DFT results

Formula, Space group, Functional, Result
triclinic In5Ga2Sn, P-1, r²SCAN, elastic stiffness C24 1.7 GPa; elastic stiffness C25 7.1 GPa; elastic stiffness C26 -1.2 GPa; elastic stiffness C34 1.0 GPa; elastic stiffness C35 -0.9 GPa; elastic stiffness C36 4.1 GPa
tetragonal FeNi4Cu3, I4/mmm, r²SCAN, elastic stiffness C11 256 GPa; elastic stiffness C12 145 GPa; elastic stiffness C13 175 GPa; elastic stiffness C33 234 GPa; elastic stiffness C44 126 GPa; elastic stiffness C66 107 GPa
tetragonal Zr4Ga5Al, P4/m, r²SCAN, elastic stiffness C11 179 GPa; elastic stiffness C12 56.8 GPa; elastic stiffness C13 71.3 GPa; elastic stiffness C33 177 GPa; elastic stiffness C44 93.6 GPa; elastic stiffness C66 59.8 GPa
monoclinic Li2NbO3, C2/m, r²SCAN, elastic stiffness C46 -18.6 GPa
monoclinic Ni2Co(PO4)2, P2_1, r2SCAN+U, elastic stiffness C46 -15.0 GPa
α-ZrSi, Pnma, r²SCAN, elastic stiffness C44 83.5 GPa; elastic stiffness C55 101 GPa; elastic stiffness C66 145 GPa
Bi3CoO7, Ama2, r2SCAN+U, elastic stiffness C44 54.6 GPa; elastic stiffness C55 37.8 GPa; elastic stiffness C66 58.7 GPa
NaDyPd6O8, Pm-3, r²SCAN, elastic stiffness C11 288 GPa; elastic stiffness C12 127 GPa; elastic stiffness C44 38.5 GPa
tetragonal TlPrMo2O8, P4/nnc, r²SCAN, elastic stiffness C11 76.0 GPa; elastic stiffness C12 25.8 GPa; elastic stiffness C13 42.8 GPa; elastic stiffness C33 99.2 GPa; elastic stiffness C44 36.3 GPa; elastic stiffness C66 23.1 GPa
triclinic C12H10O16Tb2, P-1, r2SCAN+rVV10, elastic stiffness C11 57.2 GPa; elastic stiffness C12 44.4 GPa; elastic stiffness C13 32.9 GPa; elastic stiffness C22 97.5 GPa; elastic stiffness C23 57.7 GPa; elastic stiffness C33 120 GPa
orthorhombic Ba2Cu3Au, Fmmm, r²SCAN, elastic stiffness C11 61.1 GPa; elastic stiffness C12 32.2 GPa; elastic stiffness C13 32.4 GPa; elastic stiffness C22 79.5 GPa; elastic stiffness C23 38.6 GPa; elastic stiffness C33 79.2 GPa
monoclinic Na5TaO5, C2/c, r²SCAN, elastic stiffness C44 37.1 GPa; elastic stiffness C55 42.4 GPa; elastic stiffness C66 33.3 GPa; elastic stiffness C15 0.7 GPa; elastic stiffness C25 -10.8 GPa; elastic stiffness C35 -1.4 GPa